First-principles data

reaction Ru(dmpd)* + H* → Ru* + Hdmpd* on Ru(10-15), Hdmpd: 2,4-dimethyl-1,3-pentadiene, dmpd: 2,4-dimethylpentadienyl by harmonic transition-state theory on RPBE//rev-vdW-DF2 (remark: the saddle is only one stage's, and another may be higher; DFT didn't follow the whole path) -> log10 of the forward rate constant in s⁻¹ (200 °C, per site at unit coverages) -2.5, log10 of the forward rate constant in s⁻¹ (300 °C, per site at unit coverages) 0.1, log10 of the forward rate constant in s⁻¹ (400 °C, per site at unit coverages) 2.0, log10 of the backward rate constant in s⁻¹ (300 °C, per site at unit coverages) 2.6
interstitial H in amorphous In-Ga-O with an In/Ga atomic ratio of 1/1, 180-atom sample no. 2 by DD-PBE0 + transition-state theory with r2SCAN prefactors (remark: a learned potential made the glass; the activation energy is too high, to judge by measurements) -> log10 of the defect's diffusivity in cm²/s (charge +1, at 100 °C) -18.9, log10 of the defect's diffusivity in cm²/s (charge +1, at 200 °C) -15.1, log10 of the defect's diffusivity in cm²/s (charge +1, at 300 °C) -12.6, log10 of the defect's diffusivity in cm²/s (charge +1, at 400 °C) -10.9
diamond cubic Si (Fd-3m), Se on Si's site, charge +1, spin 1/2, about Td symmetry, nucleus: Si with 4 Si at 2.36 Å, 5.83 Å from the atom with the most spin, mean of 12 alike by PBEsol on HSE06 geometries -> net spin on the atom (in its Voronoi cell) 0.006 electrons
clean Ru(0001) vs. amorphous Al2O3 with 7.2 OH/nm², initial uptake of isopropoxodimethylaluminium after the inhibitor acetic acid (100 Pa; a full layer wherever it stays), precursor at 10 Pa by transition-state theory on optB88-vdW//r2SCAN+rVV10 (no better than guessing on published processes) (remark: r2SCAN+rVV10 missed its lab check on sticking probabilities; first steps on ideal surfaces, not a film's selectivity; one patch of a glass that a learned potential made; the limits are for a further step that takes 1 s or no time; the slab has a lower form; this approach missed its lab check on selectivity; uptake on Al2O3 may be too low; uptake on Ru(0001) may be too low) -> lower limit of log10 of the uptake rate on Ru(0001) over that on Al2O3 (150 °C) 4.8, upper limit of log10 of the uptake rate on Ru(0001) over that on Al2O3 (150 °C) 6.0
OH-terminated amorphous HfO2 (6.7 OH nm⁻²), reaction InMe3 → InMe2* + Me* (InMe3 = trimethylindium), 1.19 nm² cell by rev-vdW-DF2//r2SCAN+rVV10 (remark: not checked against measurements; one patch of a glass that a learned potential made) -> reaction energy (from the separated reactants to the adsorbed products) -0.66 eV
otherwise clean Si(001)-2×1 with one Sn atom in the nearest top site of the same kind that isn't bonded to the site, reaction Cl* + H* → HCl(g) (recombinative desorption) at neighbouring atoms of two dimers in one row (Si-Cl and Si-H), 2.36 nm² cell by HSE06-D3(BJ)//r2SCAN+rVV10 (remark: not checked against measurements; a state with two lone dangling bonds may have a lower, spin-polarized form) -> reaction energy (to the separated products) 2.64 eV, reaction energy (to the adsorbed products, before desorption) 2.21 eV, desorption energy of the gaseous product 0.44 eV
PO(OMe)3 adsorbed on hydroxylated α-Al2O3(0001), with 15.3 bridging OH per nm², coverage 0.73 per nm², intact by ωB97M-V//r2SCAN+rVV10 (remark: not checked against measurements) -> adsorption energy (negative if bound) -0.88 eV
P at the Ir(111)/TaN(0001) coincidence interface with Ta-terminated WC-type TaN, one solute atom per 1.02 nm², matched at 16:13 surface cells, rotated by 13.9°, TaN strained by 2.7% and 2.7% by DFT-r2SCAN (remark: this method missed its lab check; an idealized interface, with no sites tried inside the TaN; the host has moments that may be an artifact; the conductor would break within itself first) -> Rice-Wang change in the work of separation per solute atom (negative if embrittling) (solute on the Ir fracture surface) -2.34 eV, change in the work of separation per area (solute on the Ir fracture surface) -0.37 J/m²
aqueous [Ti(C6H5O)(OH)3(H2O)], distorted trigonal bipyramidal, singlet, ligand bound by 1 phenolic O; ligand, in any protonation state: phenolate by B3LYP-D4/C-PCM with no outer waters -> bond length from Ti to the ligand's phenolic O 1.846 Å, shortest bond length from Ti to hydroxide 1.834 Å, longest bond length from Ti to hydroxide 1.851 Å, bond length from Ti to water 2.308 Å
wz-AlN with a cation-site B concentration of 16.7%, (0001) film at -2% biaxial strain, one quasi-random Al40B8N48 cell, single domain by DFT (LDA) (remark: not checked against measurements; linear only in small strains) -> piezoelectric constant e31 -0.70 C/m², piezoelectric constant e15 -0.44 C/m², piezoelectric constant e31,f of a clamped film -0.93 C/m²
Co (0001), bare, reaction Hf(NMe2)4 → C8H23HfN4* + H* (by C-H scission; Hf(NMe2)4 = tetrakis(dimethylamido)hafnium) at a full inhibitor layer of aniline (bound by aniline → C6H6N* + ½ H2; 2.0 per nm²), less one molecule per cell,, 1.47 nm² cell by rev-vdW-DF2//r2SCAN+rVV10 (remark: not checked against measurements) -> transition-state energy (relative to the separated reactants) -0.45 eV, activation barrier (from the adsorbed state) 0.60 eV
disilicon dinitride oxide (Cmc21), silicon vacancy adjacent to the hydrogen interstitial (V_Si–H_i), charge -3 by DFT-r2SCAN (remark: such values missed their lab check) -> initial-state N 1s binding-energy shift from the perfect crystal (one atom 3.4 Å from the defect's centre) -2.20 eV, initial-state N 1s binding-energy shift from the perfect crystal (one atom 3.5 Å from the defect's centre) -1.49 eV
germanium-I, substitutional mercury atom (HgGe), net spin 2 μB at charge 0 and 1 μB at charge -1 by DFT-HSE06 (remark: the spin is unsure; less sure for a partly filled level; depends on the cell's size; a real capture probably passes through an excited state; such barriers missed their lab check, and real ones can be far lower) -> Marcus capture barrier (electron capture at charge 0) 2.30 eV, Marcus capture barrier (hole capture at charge -1) 0.11 eV
loss of one I atom from adsorbed SiClI to the surface, forming SiCl* and I*, on Si-terminated WSi2(112) in the tetragonal phase by harmonic transition-state theory on r2SCAN+rVV10//rev-vdW-DF2 (remark: the same calculation in rev-vdW-DF2 missed its lab check on barriers; the saddle is mainly another motion than the bond's breaking) -> log10 of the forward rate constant in s⁻¹ (200 °C) 11.3, log10 of the forward rate constant in s⁻¹ (300 °C) 11.5, log10 of the forward rate constant in s⁻¹ (400 °C) 11.6, log10 of the backward rate constant in s⁻¹ (300 °C, per site at unit coverages) 8.6
niobium disilicide (P6222), nickel dopant on a silicon site (NiSi) by r2SCAN + defect scattering theory (remark: not checked against measurements) -> residual resistivity in the dilute limit (averaged over directions) 53.0 μΩ cm per at.%, residual resistivity in the dilute limit (along a) 60.9 μΩ cm per at.%, residual resistivity in the dilute limit (along c) 37.3 μΩ cm per at.%
a-InGaO (In:Ga = 1:2), O atom (bonded to 2 In and 1 Ga at 1.87 to 2.16 Å), defect-free, quenched sample 1 by DFT-r2SCAN (remark: such values missed their lab check; a learned potential made the glass) -> quadrupole coupling C_Q of ¹⁷O 5.69 MHz, field-gradient asymmetry η 0.34
2H-MoSe2 (P63/mmc), interstitial B by DD-RSH-CAM (remark: a lower state may be missing; this method missed its lab check on levels) -> zero phonon line (hole capture at charge -1) 0.71 eV, relaxation energy (hole capture at charge -1) 0.33 eV, mean phonon energy (hole capture at charge -1) 48 meV, lower bound on the Huang Rhys factor (hole capture at charge -1) 6.9, classical barrier to nonradiative capture (hole capture at charge -1) 0.11 eV, emission peak if radiative (hole capture at charge -1) 0.38 eV
one Ge atom filling a single Ti vacancy 1.8 Å beneath the Si-terminated (111) facet of TiSi2 (C54), axes a < b < c, Ge relaxes off the site by rev-vdW-DF2 (remark: this method missed its lab check on pure metals; the clean surface is partly reconstructed) -> substitution energy (Ge taken from solid Ge, Ti returned to solid Ti) 2.97 eV, segregation energy (from the like site 4.7 Å deep, negative if this site is favored) -1.30 eV
beta-gallia (C2/m), gallium vacancy (VGa), charge 0, spin 1/2, on the Ga site with 4 O at a mean 1.84 Å, about C1 symmetry, nucleus: Ga with 5 O at 1.87 to 2.08 Å, part of the defect, 3.19 Å from the atom with the most spin by DFT-HSE06 (remark: this charge is never the stable one; the isotropic part lacks core polarization) -> isotropic ⁶⁹Ga hyperfine coupling a -4.13 MHz, axial ⁶⁹Ga hyperfine coupling b (A∥ = a + 2b) 0.44 MHz
In-Ga-Zn oxide (amorphous, 1:1:4 metal atomic ratio), O atom (neighbours Ga at 1.84 Å (which has 4 O), Zn at 1.99 Å (4 O), Zn at 2.02 Å (4 O)), defect-free, quenched sample 1, 1 eV broadening, energy scale calibrated to ZnO's measured peak by r2SCAN with a full core hole (remark: not checked against measurements; a learned potential made the glass) -> peak cross-section of the O K-edge absorption (1st of 4 peaks) 1.04 Mb, peak cross-section of the O K-edge absorption (2nd of 4 peaks) 0.74 Mb, peak cross-section of the O K-edge absorption (3rd of 4 peaks) 0.72 Mb, peak cross-section of the O K-edge absorption (4th of 4 peaks) 0.49 Mb
amorphous In-Ga-Zn oxide (In:Ga:Zn = 3:1:1), Ga atom (bonded to 4 O at 1.78 to 1.96 Å), defect-free, quenched sample 3 by LAK on r2SCAN geometries (remark: such values missed their lab check; a learned potential made the glass) -> quadrupole coupling C_Q of ⁷¹Ga 24.3 MHz
elementary step CHC(CF3)O* + * → CC(CF3)O* + H* on Rh(111) by rev-vdW-DF2 (remark: this method missed its lab check) -> activation barrier from the adsorbed reactant 0.52 eV
low-density a-InGaZnO4 (ρ = 5.53 g/cm³), O vacancy (charge +1; the missing O was bonded to 2 In and 2 Ga; nearest metals Ga at 1.9 Å, In at 2.1 Å, Ga at 2.5 Å, In at 2.6 Å and Ga at 3.4 Å) by HSE06 on r2SCAN geometries (remark: not checked against measurements; a learned potential made the glass; this form is never the stable one in HSE06) -> standard deviation of the whole ESR pattern from In, Ga and H hyperfine splittings 123.5 mT, standard deviation of the whole ESR pattern from In, Ga and H hyperfine splittings (without the nucleus that adds most) 62.0 mT, participation ratio of the spin (as a share of a cell of about 170 atoms) 0.042
P42/nmc-phase Hf0.5Zr0.5O2 with 6.25% Al cation substitution, charge-compensated by vacancies on 1.56% of O sites, plus uncompensated vacancies on another 1.56% of O sites, stress-free, one quasi-random Hf15Zr15Al2O62 cell by HSE06 on r2SCAN+rVV10 geometries (remark: not checked against measurements) -> highest filled level relative to the polar Pca21 phase's (aligned at the anions) 0.46 eV, lowest empty level relative to the polar Pca21 phase's (aligned at the anions) 0.54 eV